r2SCAN meta-GGA run on TiCo₃Al₂(010) (Cmmm, orthorhombic), d_slab = 18.3 Å finished: work function φ = 4.58 eV